Simulation summary

Crystal & System & Theory & Remark & Result \\
\hline
a rearranged form of bare monoclinic HfO2(001), after replacing 2.8 O per nm² by 2 Cl each & 1.05 nm² cell & HSE06//r2SCAN+rVV10 & a rebuilt layer, which a real surface needn't reach & valence band edge of the top half of the slab, referenced to the vacuum level -8.70 eV; E$_{LUMO}$ − E$_{vac}$ for the upper half of the slab -3.07 eV \\
F-substituted AlN(0001) (6.0 NH$_{2}$ replaced per nm², top Al initially 75% NH$_{2}$-capped and 25% NH$_{3}$-capped) & 1.00 nm² slab cell & HSE06//r2SCAN+rVV10 & the polar slab has an unscreened field & valence band edge of the top half of the slab, referenced to the vacuum level -6.42 eV \\
a rearranged form of bare β-Si3N4(0001), after replacing 2 N by 3 O at 1.3 places per nm² & 1.50 nm² cell & HSE06//r2SCAN+rVV10 & a rebuilt layer, which a real surface needn't reach & valence band edge of the top half of the slab, referenced to the vacuum level -7.16 eV; E$_{LUMO}$ − E$_{vac}$ for the upper half of the slab -2.99 eV \\
surface obtained by adsorbing 7.7 HBr per nm² on bare a-InGaZnO$_{4}$ & 1.16 nm² slab cell & r2SCAN+rVV10 & a rebuilt layer, which a real surface needn't reach; one patch of a glass that a learned potential made & valence band edge of the top half of the slab, referenced to the vacuum level -7.04 eV; E$_{LUMO}$ − E$_{vac}$ for the upper half of the slab -6.04 eV \\
reconstructed fluorinated β-Ga$_{2}$O$_{3}$(010) with terminal and bridging F after adsorption of 0.7 HF/nm² & 1.37 nm² slab cell & HSE06//r2SCAN+rVV10 & a rebuilt layer, which a real surface needn't reach & valence band edge of the top half of the slab, referenced to the vacuum level -10.41 eV; E$_{LUMO}$ − E$_{vac}$ for the upper half of the slab -5.73 eV \\
surface formed by adsorbing HCl on bare rutile SnO$_{2}$(110) at an areal density of 2.3 nm⁻² & 1.29 nm² slab cell & r2SCAN+rVV10 & sensitive to the slab's thickness & valence band edge of the top half of the slab, referenced to the vacuum level -8.07 eV; E$_{LUMO}$ − E$_{vac}$ for the upper half of the slab -5.74 eV \\
H-terminated Si(100)-(2×1), one H per dimer atom, with 1.7 HF per nm² adsorbed & 1.18 nm² slab cell & HSE06//r2SCAN+rVV10 & a rebuilt layer, which a real surface needn't reach; r2SCAN+rVV10 missed its lab check on level shifts & valence band edge of the top half of the slab, referenced to the vacuum level -5.69 eV; E$_{LUMO}$ − E$_{vac}$ for the upper half of the slab -3.78 eV \\
surface formed by adsorbing HF on bare rutile TiO$_{2}$(110) at an areal density of 5.2 nm⁻² & 1.15 nm² slab cell & r2SCAN+rVV10 & a rebuilt layer, which a real surface needn't reach; sensitive to the slab's thickness & valence band edge of the top half of the slab, referenced to the vacuum level -7.36 eV; E$_{LUMO}$ − E$_{vac}$ for the upper half of the slab -4.98 eV \\
surface obtained by adsorbing 0.9 HCl per nm² on bare a-Al$_{2}$O$_{3}$ & 1.11 nm² slab cell & r2SCAN+rVV10 & a rebuilt layer, which a real surface needn't reach; one patch of a glass that a learned potential made & valence band edge of the top half of the slab, referenced to the vacuum level -7.50 eV; E$_{LUMO}$ − E$_{vac}$ for the upper half of the slab -3.08 eV \\